Simulation summary

Compound, Symmetry, Functional, min. optical phonon freq. at Γ (imag. as negative) [cm⁻¹]
Li3H2F, Immm, PET-MAD-S 1.6 (machine-learned potential), 276.6